Relaxed structures from a DFT study of Si on C's site near the interface of Al2O3 on 4H-SiC(0001)

They can include metastable forms and reference structures, such as a clean host or a free molecule. Learned potentials proposed many of the starting structures, and made any amorphous part.

A periodic cell (Al50C74H4O81Si76, charge -2), relaxed in HSE06:
285
Lattice="11.0974 0 0 -0.4268 11.0892 0 0.2194 0.2714 24.2736" pbc="T T T"
C 8.199 0.783 0.146
C 6.557 6.655 0.122
C 10.347 3.085 0.249
C 7.339 3.73 0.198
C 4.311 4.306 0.15
C 0.535 8.168 0.225
C 5.655 9.628 0.216
C 0.058 0.107 0.297
C 5.21 1.477 0.348
C 8.731 8.906 0.27
C 2.631 10.476 0.341
C 2.235 2.323 0.384
C 1.306 5.219 0.399
C 9.501 5.975 0.435
Si 3.95 9.054 0.741
Si 6.512 0.233 0.836
Si 8.624 2.51 0.79
Si 5.642 3.226 0.839
Si 7.75 5.455 0.85
Si 6.919 8.393 0.768
Si 0.475 1.838 0.905
C 3.675 7.157 0.945
Si 0.899 9.903 0.867
Si 9.019 10.681 0.885
Si 3.52 1.065 1.013
Si 2.662 4.041 1.003
Si 1.784 6.949 0.996
Si 9.964 7.69 0.996
Si 10.724 4.734 1.083
Si 4.556 6.403 2.447
C 8.596 2.528 2.737
C 6.936 8.501 2.724
C 6.473 0.305 2.76
C 0.473 1.811 2.803
C 5.612 3.228 2.754
C 7.769 5.479 2.763
C 3.846 9.321 2.764
C 0.894 9.95 2.779
C 9.027 10.692 2.784
C 3.453 1.122 2.856
C 2.56 4.015 2.869
C 10.709 4.749 2.918
C 1.614 7.001 2.879
C 9.839 7.73 2.857
Si 6.081 4.939 3.317
Si 1.746 0.579 3.422
Si 9.863 1.316 3.401
Si 6.894 2.019 3.374
Si 3.896 2.828 3.447
Si 8.995 4.24 3.428
Si 8.126 7.23 3.401
Si 5.205 8.227 3.446
Si 2.182 8.728 3.423
Si 10.288 9.459 3.423
Si 7.334 10.192 3.387
Si 4.314 10.966 3.409
Si 0.881 3.501 3.477
Si -0.025 6.504 3.506
Si 2.805 5.736 3.559
C 5.99 5.031 5.249
C 1.745 0.575 5.319
C 9.855 1.321 5.311
C 6.869 2.055 5.289
C 3.881 2.813 5.338
C 8.982 4.264 5.325
C 8.13 7.235 5.308
C 5.165 8.018 5.335
C 2.173 8.711 5.333
C 10.285 9.456 5.32
C 7.301 10.188 5.298
C 4.309 10.947 5.316
C 0.888 3.525 5.361
C 2.978 5.752 5.41
C 0.011 6.491 5.379
Si 6.444 0.33 5.917
Si 3.454 1.077 5.93
Si 0.464 1.798 5.946
Si 8.563 2.542 5.931
Si 5.595 3.302 5.91
Si 7.701 5.511 5.911
Si 4.722 6.268 5.9
Si 9.834 7.734 5.942
Si 6.869 8.477 5.944
Si 3.877 9.227 5.947
Si 0.895 9.939 5.939
Si 9.001 10.685 5.926
Si 2.589 4.021 5.983
Si 10.692 4.758 5.958
Si 1.718 6.996 5.983
C 6.437 0.322 7.808
C 3.452 1.07 7.819
C 0.47 1.796 7.832
C 8.561 2.541 7.824
C 5.601 3.299 7.807
C 10.702 4.755 7.841
C 7.717 5.51 7.803
C 4.736 6.25 7.808
C 9.845 7.733 7.821
C 6.865 8.466 7.829
C 3.875 9.208 7.84
C 0.896 9.931 7.826
C 8.998 10.682 7.816
C 2.6 4.018 7.86
C 1.736 6.979 7.861
Si 8.132 0.811 8.441
Si 5.167 1.566 8.421
Si 10.273 3.021 8.439
Si 4.319 4.523 8.445
Si 9.423 6.007 8.444
Si 10.713 11.155 8.441
Si 2.18 2.293 8.463
Si 7.301 3.8 8.456
Si 1.313 5.246 8.477
Si 6.443 6.736 8.452
Si 3.454 7.476 8.457
Si 0.455 8.208 8.461
Si 8.566 8.957 8.452
Si 5.587 9.69 8.468
Si 2.597 10.439 8.459
C 8.116 0.798 10.338
C 5.169 1.571 10.295
C 10.265 3 10.313
C 4.324 4.507 10.344
C 9.445 6.015 10.315
C 6.452 6.727 10.334
C 0.468 8.189 10.345
C 8.565 8.956 10.325
C 10.721 11.136 10.323
C 2.19 2.294 10.369
C 7.314 3.813 10.375
C 1.315 5.222 10.383
C 3.449 7.465 10.352
C 5.582 9.68 10.375
C 2.601 10.442 10.359
Si 0.465 1.779 10.905
Si 8.555 2.519 10.893
Si 5.616 3.28 10.929
Si 10.671 4.736 10.946
Si 4.754 6.242 10.946
Si 8.995 10.669 10.909
Si 6.402 0.32 10.975
Si 3.482 1.077 10.952
Si 2.62 4.018 10.951
Si 7.769 5.564 11.026
Si 1.74 6.948 10.959
Si 9.849 7.736 10.953
Si 6.868 8.44 11.002
Si 3.873 9.189 10.956
Si 0.9 9.902 10.955
H 0.484 1.733 12.379
H 4.729 6.216 12.436
O 10.538 4.629 12.525
O 9.09 10.726 12.541
O 6.198 0.398 12.613
O 3.629 1.151 12.624
O 8.461 2.438 12.553
O 5.609 3.167 12.602
O 2.79 4.003 12.631
O 7.953 5.743 12.641
O 1.812 6.915 12.607
O 9.753 7.888 12.602
O 6.911 8.308 12.598
O 3.771 9.282 12.606
O 0.897 9.707 12.596
Al 8.103 7.406 13.545
Al 4.266 10.858 13.506
Al 4.024 2.842 13.556
Al 2.043 8.464 13.648
Al 6.915 2.289 13.712
Al 9.375 4 13.675
Al 10.178 9.4 13.676
Al 9.587 0.984 13.778
Al 2.583 5.329 13.967
O 10.35 2.546 14.166
O 10.48 11.059 14.442
O 7.741 3.716 14.55
O 7.97 0.987 14.584
O 5.102 1.822 14.619
O 8.719 8.867 14.597
O 2.754 10.092 14.608
O 3.956 4.298 14.731
O 2.902 6.997 14.684
O 0.515 8.757 14.736
O 2.04 1.578 14.874
O 1.279 4.459 14.949
Al 1.103 10.949 14.881
O 9.777 5.128 15.046
Al 0.735 2.706 15.089
O 5.179 10.414 15.131
O 7.674 6.762 15.207
Al 7.958 5.072 15.707
Al 6.704 11.145 15.771
Al 0.144 5.41 15.958
Al 3.864 9.526 16.057
Al 8.215 8.355 16.219
Al 4.743 1.283 16.268
Al 4.469 4.295 16.423
Al 2.869 7.074 16.443
O 0.972 6.827 16.538
Al 0.398 8.558 16.551
O 0.646 10.573 16.63
O 11.041 2.287 16.676
O 6.25 4.262 16.711
O 4.557 7.932 16.735
O 2.321 8.774 16.815
O 6.41 1.331 16.875
O 7.432 9.999 16.854
O 4.012 2.679 17.117
O 9.777 8.479 17.119
O 3.526 10.99 17.075
O 3.242 5.431 17.185
O 8.877 4.976 17.305
Al 0.307 0.827 17.592
O 0.354 4.634 17.594
O 7.376 7.444 17.627
Al 6.895 2.88 17.712
Al 10.066 3.483 17.763
Al 1.964 10.261 17.905
O 8.579 2.521 18.06
Al 5.681 7.695 18.127
O 1.916 0.896 18.439
Al 1.911 5.045 18.353
Al 8.605 6.383 18.353
O 9.704 11.153 18.533
Al 3.263 2.033 18.593
Al 7.143 10.272 18.634
O 0.624 9.008 18.681
O 5.572 9.445 18.768
Al 9.905 9.015 19.004
O 2.343 3.463 19.173
O 5.424 6.34 19.186
O 10.653 2.592 19.268
O 6.193 3.402 19.337
O 9.827 7.161 19.344
O 2.882 9.572 19.302
O 4.613 1.153 19.425
Al 9.207 1.368 19.424
O 7.383 0.766 19.51
O 1.76 6.352 19.534
O 8.167 9.251 19.563
Al 4.364 10.442 19.558
Al 1.811 8.158 19.73
O 8.121 5.46 19.765
Al 6.412 5.122 19.898
Al 0.992 2.854 20.203
Al 5.966 2.004 20.446
Al 9.43 6.295 20.896
O 10.133 9.556 20.904
O 1.579 1.406 21.071
O 9.692 1.002 21.163
O 0.703 4.248 21.209
O 2.667 7.891 21.286
O 4.409 10.423 21.309
Al 1.571 5.906 21.423
Al 8.437 9.184 21.383
Al -0.185 11.153 21.542
O 4.445 2.558 21.588
O 0.01 6.969 21.609
O 5.71 8.02 21.617
O 6.483 5.101 21.729
O 3.331 5.443 21.672
O 8.271 7.4 21.659
O 7.284 2.312 21.764
O 1.144 9.812 21.773
O 9.301 4.734 22.02
O 7.204 10.363 21.964
Al 4.126 7.165 22.074
Al 2.86 9.653 22.063
Al 3.014 1.534 22.152
Al 8.345 0.892 22.383
Al 6.779 6.83 22.401
Al 7.692 3.968 22.482
Al -0.015 8.575 22.516
Al 5.587 9.63 22.498
Al 3.96 4.055 22.595
Al 10.88 4.253 22.767
O 9.384 9.155 23.132
O 2.826 11.172 23.146
O 11.238 0.587 23.18
O 2.577 2.876 23.2
O 3.914 8.82 23.16
O 1.163 5.387 23.265
H 5.392 1.739 23.529
H 9.781 6.303 23.622
Si 4.963 6.37 24.149

A periodic cell (Al100C149H8O162Si151, charge +2), relaxed in HSE06:
570
Lattice="10.6706 11.0892 0 -11.5242 11.0892 0 0.2194 0.2714 24.2736" pbc="T T T"
C 3.396 7.534 0.138
C -3.36 11.868 0.126
C 7.74 11.877 0.121
C -7.263 15.448 0.067
C -5.008 17.746 0.138
C -0.779 3.066 0.223
C -3.793 3.735 0.215
C -4.622 6.64 0.228
C 0.426 8.197 0.204
C -5.522 9.603 0.186
C 5.578 9.623 0.17
C 2.577 10.479 0.244
C -1.215 14.16 0.22
C -4.226 14.815 0.206
C 3.844 15.518 0.181
C -0.009 19.28 0.207
C -2.856 19.992 0.247
C 0.048 0.072 0.281
C -7.681 7.499 0.278
C -2.429 8.896 0.255
C -8.524 10.454 0.271
C -0.381 11.167 0.284
C -6.362 12.572 0.318
C 4.738 12.602 0.317
C 2.203 2.309 0.36
C 1.283 5.214 0.358
C -1.643 5.963 0.431
Si 4.705 6.153 0.379
C 1.774 13.422 0.362
C 0.848 16.313 0.364
C -2.082 17.054 0.434
Si -2.502 2.511 0.791
Si -6.369 6.178 0.771
Si 1.694 6.994 0.82
Si -4.212 8.381 0.794
Si 6.884 8.405 0.772
Si -5.048 11.322 0.804
Si 6.05 11.355 0.803
Si -2.928 13.59 0.784
Si -5.926 14.322 0.809
Si 5.171 14.354 0.846
Si 0.446 1.818 0.879
Si -3.376 5.435 0.903
Si -7.189 9.188 0.906
Si 3.913 9.213 0.872
Si -10.237 9.877 0.884
Si 0.87 9.889 0.873
Si -2.106 10.664 0.855
Si 8.991 10.675 0.851
Si 0.022 12.919 0.876
Si -3.815 16.518 0.873
Si 1.262 18.091 0.866
Si 2.627 4.029 0.969
Si -0.402 4.72 1.047
Si -1.192 7.684 0.981
Si -8.048 12.132 0.982
Si 3.051 12.162 0.973
Si 2.197 15.138 0.998
Si -0.831 15.815 1.049
Si -1.626 18.777 0.99
Si 4.72 6.285 2.572
C -2.5 2.517 2.726
C -6.369 6.216 2.709
C -4.19 8.418 2.715
C 6.949 8.493 2.707
C -5.061 11.343 2.726
C 6.04 11.398 2.726
C -2.941 13.596 2.725
C -5.937 14.28 2.744
C 0.477 1.771 2.775
C 2.584 3.949 2.837
C -3.367 5.461 2.791
C 1.793 6.964 2.753
C -1.207 7.699 2.838
C -7.215 9.183 2.78
C 3.865 9.289 2.763
C -10.193 9.904 2.777
C 0.916 9.917 2.771
C -2.079 10.654 2.756
C 9.034 10.674 2.751
C -8.065 12.112 2.829
C 3.026 12.177 2.82
C 0.053 12.886 2.774
C 5.168 14.361 2.752
C 2.174 15.119 2.845
C -3.826 16.566 2.778
C 1.31 18.046 2.774
C -1.659 18.784 2.847
C -0.376 4.725 2.884
C -0.822 15.825 2.881
Si -1.237 1.296 3.399
Si -2.113 4.224 3.436
Si -5.087 4.993 3.392
Si -2.942 7.186 3.413
Si -5.917 7.931 3.363
Si -8.919 8.674 3.415
Si 2.197 8.708 3.426
Si -0.796 9.436 3.42
Si -3.78 10.133 3.383
Si 7.341 10.203 3.38
Si -6.762 10.878 3.419
Si 4.327 10.973 3.412
Si -9.781 11.617 3.424
Si 1.324 11.648 3.417
Si -1.657 12.376 3.396
Si -4.625 13.044 3.372
Si 6.46 13.127 3.368
Si 3.473 13.894 3.435
Si -2.518 15.291 3.443
Si 2.61 16.846 3.418
Si -3.376 18.305 3.426
Si -1.232 20.521 3.422
Si 0.868 3.452 3.468
Si 0.03 6.455 3.471
Si 5.241 8.209 3.458
Si -7.63 13.818 3.456
Si 0.477 14.59 3.463
Si -5.376 15.846 3.523
Si -0.375 17.562 3.465
Si 2.803 5.607 3.571
C -1.231 1.296 5.297
C 0.907 3.492 5.34
C -2.09 4.24 5.319
C -5.078 4.994 5.287
C 0.06 6.465 5.335
C -2.938 7.202 5.299
C -5.922 7.939 5.271
C 5.18 7.985 5.327
C 2.193 8.681 5.314
C -0.797 9.434 5.304
C -3.788 10.149 5.28
C 7.31 10.166 5.28
C -6.775 10.892 5.304
C 4.321 10.917 5.3
C -9.771 11.63 5.31
C 1.329 11.641 5.305
C -1.66 12.384 5.293
C -4.649 13.1 5.277
C 6.453 13.121 5.275
C -7.63 13.848 5.334
C 3.47 13.869 5.316
C 0.479 14.593 5.335
C -2.526 15.326 5.319
C -5.496 16.044 5.343
C 2.613 16.827 5.309
C -0.377 17.554 5.338
C -3.38 18.295 5.311
C 1.756 19.766 5.306
C -1.232 20.52 5.308
C 3.008 5.71 5.38
Si -3.372 5.481 5.929
Si 4.751 6.24 5.936
Si -1.237 7.711 5.934
Si -4.223 8.431 5.923
Si -7.203 9.164 5.928
Si 0.905 9.921 5.94
Si -2.089 10.658 5.924
Si 9.013 10.662 5.929
Si -5.07 11.371 5.923
Si 6.031 11.4 5.92
Si -8.063 12.11 5.941
Si 3.036 12.145 5.932
Si 0.049 12.869 5.942
Si -2.949 13.599 5.937
Si 8.15 13.607 5.934
Si 5.183 14.36 5.923
Si 2.19 15.101 5.942
Si 4.321 17.314 5.928
Si -1.659 18.796 5.937
Si 0.478 20.993 5.939
Si 0.474 1.763 5.95
Si 2.606 3.966 5.992
Si -0.382 4.731 5.956
Si 1.745 6.979 5.987
Si 6.89 8.458 5.955
Si 3.89 9.205 5.959
Si -5.922 14.315 5.967
Si -0.803 15.828 5.952
Si -3.779 16.576 5.959
Si 1.334 18.047 5.951
C 0.482 1.773 7.827
C -0.377 4.736 7.83
C -3.36 5.487 7.805
C 4.749 6.226 7.814
C 1.758 6.954 7.849
C -1.23 7.707 7.805
C -4.225 8.434 7.805
C 6.877 8.443 7.826
C -7.208 9.171 7.818
C 3.886 9.186 7.837
C 0.91 9.907 7.819
C -2.09 10.659 7.804
C 9.008 10.661 7.808
C -5.079 11.38 7.803
C 6.02 11.389 7.801
C -8.061 12.126 7.817
C 3.037 12.138 7.811
C 0.053 12.866 7.82
C -2.955 13.606 7.818
C 8.147 13.609 7.817
C -5.914 14.348 7.832
C 5.187 14.36 7.806
C 2.189 15.093 7.823
C -0.809 15.824 7.828
C -3.788 16.576 7.822
C 4.322 17.313 7.813
C 1.332 18.037 7.83
C -1.66 18.796 7.809
C 0.482 20.99 7.819
C 2.614 3.991 7.852
Si -0.814 3 8.444
Si -1.659 5.989 8.449
Si -2.522 8.933 8.442
Si -0.375 11.135 8.44
Si -3.385 11.875 8.446
Si 7.715 11.882 8.446
Si -6.35 12.616 8.443
Si 4.75 12.634 8.429
Si -1.241 14.09 8.441
Si 3.902 15.587 8.442
Si -0.8 22.218 8.444
Si 1.327 5.223 8.479
Si -4.638 6.709 8.457
Si 3.466 7.459 8.471
Si 0.469 8.187 8.467
Si 8.584 8.937 8.454
Si -5.502 9.656 8.464
Si 5.598 9.673 8.474
Si -8.487 10.405 8.461
Si 2.607 10.424 8.468
Si -9.333 13.352 8.47
Si 1.765 13.37 8.452
Si -4.209 14.863 8.472
Si 6.887 14.869 8.46
Si -7.196 15.583 8.458
Si 0.904 16.313 8.465
Si -2.079 17.079 8.456
Si -5.062 17.805 8.469
Si 3.039 18.536 8.459
Si 0.049 19.265 8.457
C -0.825 2.988 10.318
C -1.64 6.006 10.316
C -4.632 6.706 10.336
C -2.526 8.941 10.315
C 8.575 8.942 10.323
C -0.37 11.12 10.318
C -3.408 11.872 10.336
C 7.692 11.875 10.337
C -6.349 12.639 10.305
C 4.75 12.645 10.296
C -1.255 14.076 10.316
C -7.194 15.582 10.343
C 3.903 15.58 10.332
C -2.067 17.094 10.319
C -5.06 17.797 10.344
C 0.056 19.252 10.345
C -0.795 22.207 10.32
C 1.328 5.208 10.374
C 3.457 7.448 10.359
C 0.482 8.169 10.352
C -5.513 9.653 10.363
C 5.586 9.661 10.37
C -8.488 10.423 10.361
C 2.608 10.432 10.365
C -9.326 13.367 10.37
C 1.771 13.373 10.357
C -4.201 14.89 10.377
C 6.898 14.892 10.369
C 0.9 16.295 10.365
C 3.028 18.532 10.351
Si 0.472 1.762 10.908
Si -0.413 4.728 10.946
Si -2.1 10.658 10.909
Si 8.999 10.661 10.912
Si 0.048 12.854 10.902
Si -2.97 13.592 10.904
Si 8.128 13.597 10.901
Si -5.9 14.355 10.928
Si 5.199 14.36 10.919
Si 2.201 15.096 10.948
Si -0.837 15.815 10.943
Si 4.338 17.31 10.944
Si 2.626 4.004 10.957
Si -3.312 5.549 11.035
Si 4.765 6.225 10.955
Si 1.751 6.926 10.975
Si -1.243 7.727 10.965
Si -4.224 8.422 10.996
Si 6.875 8.428 11.001
Si -7.221 9.163 10.96
Si 3.877 9.174 10.965
Si 0.906 9.888 10.961
Si -5.122 11.379 10.984
Si 5.977 11.39 10.983
Si -8.034 12.152 10.971
Si 3.064 12.163 10.964
Si -3.737 16.638 11.04
Si 1.326 18.01 10.969
Si -1.665 18.816 10.965
Si 0.48 20.969 10.955
H 0.492 1.716 12.381
H 4.737 6.199 12.444
H 0.073 12.807 12.376
H 4.311 17.284 12.433
O -0.529 4.664 12.525
O -2.022 10.739 12.539
O 9.078 10.743 12.541
O -0.953 15.749 12.522
O 2.785 4.022 12.632
O 1.836 6.881 12.633
O -1.352 7.905 12.614
O -4.188 8.292 12.591
O 6.909 8.294 12.596
O -7.344 9.255 12.608
O 3.755 9.268 12.613
O 0.888 9.688 12.601
O -5.35 11.425 12.609
O 5.748 11.44 12.609
O -7.887 12.246 12.643
O 3.211 12.258 12.638
O -3.088 13.53 12.562
O 8.012 13.539 12.559
O -5.909 14.285 12.595
O 5.195 14.29 12.588
O 2.361 15.112 12.625
O 1.409 17.962 12.628
O -1.775 18.992 12.613
O 0.461 20.769 12.595
O -3.103 5.723 12.659
O -3.53 16.814 12.662
Al -6.852 10.824 13.475
Al 4.244 10.841 13.478
Al -2.989 7.432 13.554
Al -7.497 14.003 13.563
Al 3.611 14.012 13.552
Al -3.409 18.527 13.552
Al -1.731 4.095 13.67
Al 2.009 8.493 13.68
Al -0.938 9.439 13.692
Al -2.153 15.182 13.668
Al 1.582 19.575 13.674
Al -1.352 20.528 13.688
Al -1.962 12.133 13.752
Al 9.144 12.134 13.754
Al -4.615 13.46 13.759
Al 6.486 13.46 13.752
Al 2.555 5.425 13.939
Al 2.129 16.512 13.931
O -0.763 2.615 14.135
O -1.19 13.7 14.132
O -0.627 11.117 14.414
O 10.488 11.121 14.405
O -3.351 3.778 14.585
O -2.404 8.91 14.614
O -8.381 10.141 14.595
O 2.717 10.14 14.604
O -3.567 12.121 14.601
O 7.536 12.124 14.598
O -6.372 13.058 14.639
O 4.723 13.057 14.633
O -3.775 14.867 14.583
O -2.824 20.006 14.606
O 3.936 4.401 14.728
O 2.872 7.09 14.726
O 3.514 15.493 14.722
O 2.448 18.175 14.721
O 0.477 8.784 14.78
O 0.05 19.855 14.77
Al 1.082 11.039 14.875
Al -10 11.057 14.873
O -9.493 12.77 14.883
O 1.592 12.75 14.892
O 1.268 4.553 14.958
O 0.845 15.633 14.954
Al 0.71 2.804 15.06
O -1.325 5.219 15.056
O -5.958 10.484 15.141
O 5.138 10.495 15.144
Al 0.282 13.883 15.059
O -1.747 16.309 15.05
O -3.464 6.823 15.238
O -3.882 17.918 15.234
Al -3.139 5.142 15.722
Al -3.559 16.235 15.711
Al -4.413 11.186 15.777
Al 6.685 11.195 15.774
Al 0.144 5.493 15.978
Al -0.277 16.575 15.973
Al -7.283 9.623 16.065
Al 3.816 9.625 16.068
Al -2.949 8.384 16.217
Al -6.78 12.463 16.238
Al 4.317 12.466 16.236
Al -3.368 19.483 16.208
Al -7.081 15.483 16.414
Al 4.019 15.487 16.408
Al 2.838 7.169 16.483
Al 2.417 18.255 16.478
O -0.137 2.397 16.637
O 0.974 6.897 16.621
Al 0.373 8.625 16.606
O -10.511 10.68 16.616
O 0.58 10.678 16.626
O -0.575 13.484 16.634
O 0.552 17.978 16.623
Al -0.045 19.708 16.592
O -6.57 8.015 16.819
O 4.529 8.015 16.809
O -8.79 8.885 16.846
O -5.297 15.472 16.755
O 5.805 15.472 16.753
O 2.312 8.889 16.868
O -3.733 10.018 16.895
O 7.371 10.024 16.884
O -5.123 12.47 16.892
O 5.974 12.476 16.892
O -7.636 11.128 17.024
O 3.473 11.127 17.041
O -7.471 13.863 17.128
O 3.623 13.868 17.12
O -1.813 19.558 17.137
O -1.396 8.46 17.152
O -2.21 5.073 17.32
O 3.254 5.54 17.262
O -2.642 16.154 17.309
O 2.829 16.629 17.259
Al 0.234 0.947 17.555
O 0.347 4.707 17.632
Al -0.199 12.039 17.559
O -0.084 15.796 17.632
Al -1.061 3.575 17.747
O -3.805 7.453 17.713
Al -4.674 14.04 17.676
Al 6.424 14.044 17.685
Al -1.492 14.662 17.745
O -4.225 18.55 17.704
Al -9.183 10.443 17.857
Al 1.914 10.459 17.861
O -2.998 13.715 18.083
O 8.103 13.718 18.079
Al -5.469 7.784 18.194
Al 5.635 7.794 18.178
Al -2.879 17.571 18.34
Al 1.88 5.163 18.402
Al -2.453 6.486 18.357
O -9.686 12.192 18.384
O 1.408 12.207 18.375
Al 1.449 16.269 18.4
O -1.44 11.23 18.547
O 9.659 11.234 18.538
O 0.572 9.071 18.617
Al -8.242 13.194 18.565
Al 2.845 13.218 18.56
O 0.154 20.16 18.62
Al -3.977 10.315 18.678
Al 7.13 10.327 18.665
O -5.551 9.48 18.889
O 5.549 9.495 18.867
Al -1.625 20.16 18.947
Al -1.208 9.076 18.967
O -0.475 2.628 19.239
O 2.381 3.551 19.198
O -0.904 13.717 19.237
O 1.947 14.657 19.196
O -1.282 7.251 19.427
O -8.407 9.993 19.351
O 2.674 10.041 19.377
Al -2.376 12.556 19.395
Al 8.722 12.557 19.39
O -5.357 14.542 19.35
O 5.744 14.557 19.356
O -1.696 18.332 19.394
O -5.734 6.46 19.508
O 5.374 6.458 19.488
O 6.943 11.908 19.548
O -6.916 12.262 19.459
O 4.171 12.303 19.467
O -2.908 9.315 19.616
O 8.202 9.326 19.599
Al 4.308 10.496 19.627
O -4.159 11.904 19.557
O 1.686 6.428 19.675
Al -6.794 10.457 19.67
O 1.267 17.527 19.678
O -2.961 5.52 19.767
Al 1.771 8.413 19.805
O -3.38 16.602 19.75
Al 1.354 19.506 19.83
Al -4.617 5.121 19.938
Al -5.037 16.199 19.914
Al 1.014 2.826 20.098
Al 0.581 13.934 20.1
Al -5.588 13.111 20.421
Al 5.492 13.148 20.444
O 3.389 8.141 20.534
O -7.714 8.125 20.605
Al -1.675 6.293 20.922
Al -2.08 17.385 20.893
Al -6.668 6.884 21.044
Al 4.411 6.887 20.994
O -0.897 9.701 20.981
O -10.021 12.442 21.04
O -1.308 20.787 20.976
O 1.077 12.471 21.05
O 0.688 4.164 21.194
O 9.182 12.244 21.203
O -1.917 12.253 21.205
O 0.25 15.271 21.191
Al 1.488 5.809 21.409
Al -2.589 9.187 21.41
Al 8.522 9.211 21.39
O -6.594 10.321 21.439
O 4.519 10.348 21.4
Al 1.077 16.902 21.418
O 1.356 9.073 21.485
Al -0.381 11.363 21.493
Al 10.718 11.355 21.492
O 0.946 20.155 21.523
O 3.415 5.477 21.589
O -7.133 13.602 21.58
O 3.991 13.657 21.609
O 2.991 16.566 21.608
O -3.232 18.516 21.648
O -0.081 6.833 21.74
O -2.82 7.4 21.718
O -0.509 17.928 21.728
O -4.653 5.145 21.78
O -4.333 13.425 21.791
O 6.77 13.429 21.793
O -5.062 16.239 21.754
O -5.375 7.869 21.857
O 5.685 7.858 21.862
Al 3.011 9.398 21.938
O -1.851 4.689 22.019
Al -8.069 9.309 22.037
O -3.839 10.355 21.977
O 7.258 10.355 21.967
O -2.284 15.794 22.017
Al -8.555 12.487 22.117
Al 2.551 12.561 22.117
Al -3.277 12.027 22.375
Al 7.82 12.032 22.371
Al -3.444 3.957 22.516
Al -0.018 8.534 22.503
Al -5.356 9.586 22.488
Al 5.733 9.597 22.464
Al -3.871 15.045 22.5
Al -7.631 15.095 22.542
Al -4.606 17.883 22.482
Al -0.445 19.617 22.514
Al -4.217 6.781 22.569
Al 3.517 15.164 22.616
Al -0.259 4.199 22.726
Al -0.689 15.308 22.727
O -8.344 10.935 23.05
O 2.753 10.989 23.022
O -7.565 8.05 23.144
O 3.444 8.157 23.061
O -1.746 9.135 23.136
O -11.136 11.42 23.146
O -0.048 11.42 23.148
O -2.18 20.223 23.131
O 2.58 2.767 23.176
O 1.232 5.243 23.223
O 2.174 13.922 23.186
O 0.786 16.356 23.227
H -6.175 12.831 23.498
H 4.933 12.873 23.497
H -1.371 6.279 23.616
H -1.81 17.376 23.619
